Computed values

formula & symmetry & case & functional & remark & substitution energy [eV] \\
\hline
palladium diselenide (PdSe2) & Pa-3, cubic & substitutional Au on the Pd site (Au_{Pd}), 1 in 8 & r2SCAN meta-GGA & - & 1.0 \\
GaIn2P3 & P3m1, trigonal & substitutional Ge on the In site (Ge_{In}) (site 2 of 2), 1 in 8 & SevenNet-l3i5 (machine-learned potential) & - & 0.4 \\
indium(I) bromide (InBr) & Cmcm, orthorhombic & substitutional Te on the Br site (Te_{Br}), 1 in 12 & PET-MAD-S 1.6 (machine-learned potential) & - & 1.3 \\
SiGe & Cm, monoclinic & substitutional Bi on the Ge site (Bi_{Ge}) (site 5 of 5), 1 in 15 & AM05 & doubtful: it includes the strain energy of another functional's geometry & 1.6 \\
cubic rhenium trioxide & Pm-3m, cubic & substitutional Nb on the Re site (Nb_{Re}), 1 in 8 & r2SCAN meta-GGA & doubtful & -3.6 \\
InGaP2 & C2/m, monoclinic & substitutional As on the P site (As_{P}), 1 in 18 & r2SCAN meta-GGA & doubtful: it includes the strain energy of another functional's geometry & 0.0 \\
NbTaO5 & Pmc2_1, orthorhombic & substitutional Hf on the Ta site (Hf_{Ta}), 1 in 4 & DFT (PBEsol) & doubtful & 0.6 \\
Al2GaSb3 & P3m1, trigonal & substitutional P on the Sb site (P_{Sb}) (next to 1 Al and 3 Ga), 1 in 12 & revTPSS & doubtful: it includes the strain energy of another functional's geometry & -0.2 \\
GeSi2N4 & Cc, monoclinic & substitutional O on the N site (O_{N}) (site 4 of 4), 1 in 16 & PW91 & doubtful: it includes the strain energy of another functional's geometry & 0.8 \\
Cs2HfCl6 & Fm-3m & Te substituting for Cl, 1 in 24 & MACE-MPA-0 (machine-learned potential) & - & 2.9 \\
In2CuAu3 & P4mm, tetragonal & substitutional Ag on the Au site (Ag_{Au}) (next to 1 Au, 4 Cu and 5 In), 1 in 12 & PET-OMAD-S (machine-learned potential) & - & 0.3 \\
fcc titanium & - & In at a substitutional site (In_{Ti}), 1 in 27 & PET-MAD-S 1.6 (machine-learned potential) & - & -1.2 \\
PbTa3 & Pm-3n, cubic & substitutional Zr on the Ta site (Zr_{Ta}), 1 in 24 & r2SCAN meta-GGA & - & -0.2 \\
germanium monosulfide (GeS) & R3m, rhombohedral & substitutional Bi on the Ge site (Bi_{Ge}), under -3% of biaxial strain in the (0001) plane, 1 in 16 & DFT (PBE) & doubtful & 0.5 \\
W2Zr2C3 & R3m, rhombohedral & substitutional P on the C site (P_{C}) (site 2 of 3), 1 in 12 & DFT (PBEsol) & - & 0.9 \\
Ga4P3As & R3m, rhombohedral & substitutional S on the P site (S_{P}) (site 1 of 3), 1 in 12 & DFT (PBEsol) & - & 0.4 \\
Heusler LuCu2In & Fm-3m & Al substituting for In, 1 in 8 & DFT (PBE) & - & -0.3 \\
Mg3ZnS4 & P-6m2 & Li substituting for Zn, 1 in 4 & DFT (PBE) & doubtful: it includes the strain energy of another functional's geometry & -0.1 \\
Al2GaInO6 & Cm, monoclinic & substitutional Hg on the Al site (Hg_{Al}) (6-fold site), 1 in 6 & PET-OMat-S (machine-learned potential) & - & 7.8 \\
AlGa2As3 & Imm2, orthorhombic & substitutional Te on the As site (Te_{As}) (next to 1 Al and 3 Ga), under +0.75% of biaxial strain in the (001) plane, 1 in 15 & PET-MAD-S 1.6 (machine-learned potential) & - & 0.3 \\
In & Im-3m & Bi substituting for In, 1 in 32 & PET-OMat-S (machine-learned potential) & - & -0.1 \\
AlNiCo2 & I4/mmm, tetragonal & substitutional Pt on the Ni site (Pt_{Ni}), 1 in 8 & PET-OMat-S (machine-learned potential) & - & -0.4 \\
Mg3Zn5O8 & Cm & Ag substituting for Zn (site 4 of 4), 1 in 10 & DFT (PBE) & - & 3.9 \\
rutile manganese(II) fluoride & P4_2/mnm, tetragonal & substitutional Ni on the Mn site (Ni_{Mn}), 1 in 8 & r2SCAN meta-GGA & doubtful & 2.0 \\
BiTaN2S & P-6m2 & Pb substituting for Bi, 1 in 6 & SevenNet-l3i5 (machine-learned potential) & - & 0.1 \\
disilicon dinitride oxide (Si2N2O) & Cmc2_1, orthorhombic & substitutional B on the Si site (B_{Si}), 1 in 12 & DFT (PBEsol) & - & 3.0 \\
Ag2Li & P-3m1, trigonal & substitutional Ni on the Ag site (Ni_{Ag}), 1 in 18 & DFT (PBE) & doubtful & 0.8 \\
Zn2SeTe & P3m1, trigonal & substitutional P on the Te site (P_{Te}), 1 in 9 & SevenNet-l3i5+D3(BJ) (machine-learned potential) & - & 0.6 \\
Al4TeSeS2 & P3m1, trigonal & substitutional Sn on the Al site (Sn_{Al}) (site 3 of 4), 1 in 16 & DFT-LDA & doubtful: it includes the strain energy of another functional's geometry & 1.1 \\
TaNbN2 & P-6 & O substituting for N, 1 in 18 & DFT (PBEsol) & - & -0.8 \\
MoVN2 & P-3m1, trigonal & substitutional P on the N site (P_{N}), 1 in 18 & r2SCAN meta-GGA & doubtful: it includes the strain energy of another functional's geometry & 2.9 \\
ZrHfS2Se2 & P-3m1, trigonal & substitutional Cl on the Se site (Cl_{Se}), 1 in 8 & PET-MAD-S 1.6+D3(BJ) (machine-learned potential) & - & -0.9 \\